First-principles data

Crystal  Symmetry  Theory  Result
LiBa₃Mo₂O₉  P3̄m1  r2SCAN+U  nearest neighbours (Mo–O) 1.86 Å; nearest neighbours (Li–O) 2.18 Å; nearest neighbours (Ba–O) 2.84 Å
Ca₂Rh₅InAs₂  P4/mbm  DFT (r2SCAN)  nearest neighbours (Rh–As) 2.44 Å; nearest neighbours (Ca–As) 2.80 Å; nearest neighbours (Rh–In) 2.84 Å
PbLa₂I₂  P3̄m1  r2SCAN+rVV10  nearest neighbours (Pb–La) 3.24 Å; nearest neighbours (La–I) 3.32 Å
La3Ir2Ga4  C2/m  DFT (r2SCAN)  nearest neighbours (Ir–Ga) 2.49 Å; nearest neighbours (La–Ir) 3.08 Å; nearest neighbours (La–Ga) 3.18 Å
Sc₆NiPd₅  Immm  DFT (r2SCAN)  nearest neighbours (Sc–Ni) 2.78 Å; nearest neighbours (Sc–Pd) 2.81 Å
Ta₄InGaC₂  P6̄m2  DFT (r2SCAN)  nearest neighbours (Ta–C) 2.18 Å; nearest neighbours (Ta–Ga) 2.80 Å; nearest neighbours (Ta–In) 3.02 Å
CuTcF₇  C2/c  r2SCAN+U  nearest neighbours (Tc–F) 1.83 Å; nearest neighbours (Cu–F) 1.86 Å
Ba6PtAu2S  R3  DFT (r2SCAN)  nearest neighbours (Ba–Pt) 3.16 Å; nearest neighbours (Ba–S) 3.18 Å; nearest neighbours (Ba–Au) 3.27 Å
In₂TiTa₂S₆  C2/m  DFT (r2SCAN)  nearest neighbours (Ta–S) 2.43 Å; nearest neighbours (Ti–S) 2.44 Å; nearest neighbours (In–S) 2.85 Å
Tl₂MnSnF₆  R3̄  r2SCAN+U  nearest neighbours (Mn–F) 2.12 Å; nearest neighbours (Sn–F) 2.38 Å; nearest neighbours (Tl–F) 2.84 Å
monoclinic KPb₂Br₅  -  r2SCAN+rVV10  nearest neighbours (Pb–Br) 2.97 Å; nearest neighbours (K–Br) 3.33 Å
Ra₂Cu₂NpSe₅  C2/m  r2SCAN+rVV10  nearest neighbours (Cu–Se) 2.43 Å; nearest neighbours (Np–Se) 2.80 Å; nearest neighbours (Ra–Se) 3.25 Å
RbAgFe2Cl8  C2/m  r2SCAN+U+rVV10  nearest neighbours (Fe–Cl) 2.20 Å; nearest neighbours (Ag–Cl) 2.63 Å; nearest neighbours (Rb–Cl) 3.28 Å
ScAgZnGa  F4̄3m  DFT (r2SCAN)  nearest neighbours (Ag–Zn) 2.80 Å; nearest neighbours (Sc–Ga) 2.80 Å; nearest neighbours (Sc–Zn) 2.80 Å
Ni2Ge  P21/m  DFT (r2SCAN)  nearest neighbours (Ni–Ge) 2.32 Å
C4H14F2N2O10P2U2  P-1  r2SCAN+rVV10  nearest neighbours (N–H) 1.03 Å; nearest neighbours (H–C) 1.09 Å; nearest neighbours (H–P) 1.40 Å; nearest neighbours (P–O) 1.52 Å; nearest neighbours (U–O) 1.78 Å; nearest neighbours (H–F) 1.86 Å
Na2MgCdF6  P21/c  DFT (r2SCAN)  nearest neighbours (Mg–F) 1.97 Å; nearest neighbours (Cd–F) 2.20 Å; nearest neighbours (Na–F) 2.27 Å
C₁₈H₂₀CoN₄O₆  P1̄  r2SCAN+rVV10  nearest neighbours (H–O) 0.98 Å; nearest neighbours (N–H) 1.02 Å; nearest neighbours (H–C) 1.08 Å; nearest neighbours (C–O) 1.26 Å; nearest neighbours (N–C) 1.32 Å; nearest neighbours (Co–O) 2.08 Å
CsInMo₂O₈  P3̄m1  DFT (r2SCAN)  nearest neighbours (Mo–O) 1.72 Å; nearest neighbours (In–O) 2.13 Å; nearest neighbours (Cs–O) 3.26 Å
C₂₂H₂₈N₂O₆  P1̄  r2SCAN+rVV10  nearest neighbours (H–N) 1.03 Å; nearest neighbours (C–H) 1.08 Å; nearest neighbours (C–O) 1.26 Å; nearest neighbours (C–C) 1.35 Å
Zr₃PdO  Cmcm  DFT (r2SCAN)  nearest neighbours (Zr–O) 2.28 Å; nearest neighbours (Zr–Pd) 2.76 Å
Tl2MnCl2F2  I4/mmm  r2SCAN+U+rVV10  nearest neighbours (Mn–F) 2.18 Å; nearest neighbours (Mn–Cl) 2.53 Å; nearest neighbours (Tl–F) 2.98 Å
SrBiBSe₄  C2/m  r2SCAN+rVV10  nearest neighbours (B–Se) 1.92 Å; nearest neighbours (Bi–Se) 2.67 Å; nearest neighbours (Sr–Se) 3.18 Å
NaSrBr₂Cl  Cmcm  r2SCAN+rVV10  nearest neighbours (Na–Cl) 2.71 Å; nearest neighbours (Sr–Cl) 2.90 Å; nearest neighbours (Na–Br) 2.95 Å